Calculated properties

r²SCAN predicts that the complex formed by zirconium replacing aluminum and hafnium replacing aluminum in wurtzite aluminum nitride [P63mc] (energetically preferred configuration in each charge state) (remark: not checked against measurements) has a relaxation volume ΔV_rel of the +1 charge state, Fermi energy at the valence band edge of 18.0 Å3, a charge-state +1 relaxation volume, Fermi level pinned to the conduction band edge of 24.8 Å3, a change in formation energy per unit tensile biaxial strain in the (001) plane for charge state +1 with the Fermi level at the valence band maximum of -302 meV/%, a dE_f/dε for uniaxial stress ∥ [100] (ε > 0 in tension, q = +1, EF = E_VBM, min. over orientations) of -123 meV/% and a max. dE_f/dε over orientations (uniaxial stress ∥ [100], tensile ε > 0, q = +1, EF = E_VBM) of -85 meV/%.

LDA gives monolayer ZrSSe on monolayer ZrS2, Se-Zr-S from the bottom, in AbC BcA stacking (stacking sequence read from the bottom up, capital letters denote anions, lattice-matched by strain) (remark: not checked against measurements) a relative energy with respect to AbC AbC stacking of 45.74 meV per unit cell, a vertical distance between the nearest atomic planes of adjacent layers of 2.991 Å, a Δφ (electrostatic potential in vacuum, above minus below) of 101.0 mV, an in-plane rigid-layer mode frequency of 9.3 cm-1 and a rigid-layer breathing mode frequency of 37.6 cm-1.

r2SCAN+rVV10//rev-vdW-DF2 predicts that Zr(cyclo[C(CH2)CHCHCHCH]) adsorbed on Al-terminated D023-ZrAl3(110) (remark: the same calculation in rev-vdW-DF2 missed its lab check) has a formation energy E_f with respect to solid zirconium and gaseous CH4 and H2 of 5.06 eV.

transition-state theory on r2SCAN+rVV10 gives a single Ta atom adsorbed at a close-packed step of Ir(100) (remark: this method missed its lab check on barriers) a per-path rate constant for hopping along the foot of the step at 25 °C of 6.6e-06 s⁻¹, a per-path rate constant for hopping along the foot of the step at 100 °C of 0.024 s⁻¹, a per-path rate constant for hopping along the foot of the step at 250 °C of 270 s⁻¹ and a per-path rate constant for hopping along the foot of the step at 400 °C of 48000 s⁻¹.

r2SCAN ΔSCF on r2SCAN+rVV10 geometries predicts that an O atom (bonded to C, and to 2 Cu of the surface) of intact adsorbed Mo(CO)6 on pristine Cu2O (111) facet (adsorbed at a surface density of 0.81 × 10¹⁴ per cm²) (remark: not checked against measurements; another termination may be more stable; the surface is metastable, as it has a lower form; partly dissociated, with a bond stretched by over 18%; includes a rearrangement of the slab; a bond of the surface opens) has an initial-state part of the O 1s shift (relative to O bonded to C in gaseous hexacarbonylmolybdenum) of -1.25 eV.

RPBE on r2SCAN geometries predicts that interstitial Si in MoC [P-6m2] (remark: not checked against measurements) has an E_sol(Si) vs. bulk Si of 4.53 eV.

r²SCAN predicts that N diffusion along the coincidence interface of Ru(0001) with N-terminated wurtzite AlN(000-1) (4:3 surface unit cells, twist angle 30°, in-plane strain in AlN of 0.5% and 0.5%) (remark: this method missed its lab check; an idealized interface) has a segregation energy from the energetically most favorable site in bulk ruthenium (negative if exothermic) of -0.63 eV.

DD-r2SCAN gives platinum replacing titanium in tetragonal strontium titanate [I4/mcm] (total magnetic moment 0 μB for q = 0 and 1 μB for q = -1) (remark: depends on the cell's size; may include a distortion of the host itself; such values missed their lab check) a relaxation energy in charge state 0, from the equilibrium geometry of charge state -1 of 1.44 eV, a Huang-Rhys parameter for charge state 0, from the relaxed geometry of charge state -1 of 39, an effective phonon energy ħΩ in charge state 0, along the 0/-1 configuration coordinate of 32 meV, an effective phonon energy ħΩ in charge state -1, along the 0/-1 configuration coordinate of 30 meV and a luminescence band width at 0 K for capture of a hole by the defect with charge -1 of 0.58 eV.

HSE06 on r2SCAN geometries gives InP (F-43m) at 6.25% Ca occupancy of the In site (1.2×10²¹ Ca atoms per cm³) (ordered neutral dopants, r2SCAN+rVV10 lattice parameters of the pristine host, spin-orbit coupling neglected) (remark: this method missed its lab check) a ΔEBM (pristine host, rigid-band model, equal hole density) of 0.536 eV, a Drude effective mass for an equal density of holes in the rigid bands of the undoped host of 0.522 m₀ and an unscreened ħω_p (undoped host, rigid bands, same hole concentration) of 1.80 eV.

ωB97M-V/C-PCM//B3LYP-D4 gives the aqueous cleavage of the Si-N bond of SiCl(OH)2-NHSiH3 (a cluster model of nitride with leftover Cl) by F⁻ (3 extra explicit H2O, [etchant] = 1 M, associative pathway) (remark: this method missed its lab check; the change with temperature is unreliable; ωB97M-V's Si-N barriers are far below those from measured etch rates) a lg(k/s⁻¹) per bond from Eyring theory at 80 °C and c(etchant) = 1 mol/L of 0.8.

RPBE gives Cl substituting for Sc at the coincidence interface of Al3Sc(111) with Si-terminated 3C-SiC(111) (one solute atom per 1.16 nm², matched at 4:13 surface cells, rotated by 13.9°, SiC strained by 4.1% and 4.1%) (remark: the same calculation in r2SCAN missed its lab check; an idealized interface, with no sites tried inside the SiC; the conductor would break within itself first; includes a transfer of charge that parted faces wouldn't have) a change in Griffith work of interfacial separation per solute atom (Rice-Wang, negative if embrittling), solute on the SiC fracture surface of -1.62 eV.

rev-vdW-DF2 predicts that the elementary step CH3CH2I* → CH2CH2I* + H* on the Ru(0001) surface precovered by 3.1 Me-amd nm⁻² (1.59 nm² cell, Me-amd: N,N'-dimethylacetamidinate) (remark: this method missed its lab check on clean surfaces' barriers; only an estimate, as no saddle converged; a reactant or product has no intact minimum; further bonds break past the saddle) has a forward activation barrier from the adsorbed reactant of 0.74 eV.